Simulation summary

r²SCAN+rVV10 gives a (110)-oriented surface of RhZnSb (rhodium zinc antimonide) [#225] a surface energy of 1.2 J/m².
r2SCAN gives a (31-2)-oriented surface of Bi2MgS4 (bismuth magnesium sulfide) [#12] a surface energy of 0.4 J/m².
r2SCAN predicts that a (10-17)-oriented surface of NbMnCo3Si (niobium manganese cobalt silicide) [#160] has a surface energy of 2.6 J/m².
r²SCAN+rVV10 gives the (01-15) surface of Y2Mg2NiCuBi4 [R3m] (no spin) a surface energy of 0.9 J/m².